Calculated properties

Formula, System, Functional, Remark, Binding energy Eb of the hafnium 4f7/2 level with respect to the vacuum level of the surface without adsorbates (calibrated to one measured line) [eV]
"aminated monoclinic HfO2(001), with 3.8 bridging NH2 and 3.8 bridging OH per nm²", "surface Hf atom (bonded to 5 O and N, and to O of the adsorbate; 1.2 Å below the adsorbate-free surface's top heavy atom) beside intact adsorbed MeOH, coverage 0.95 per nm²", PBEsol ΔSCF on r2SCAN+rVV10 geometries, "its lab check passed, but had no case like this; the surface is metastable, as it has a lower form; its calibration, in a metal, may not carry over; less sure for a transition metal in a compound", 20.28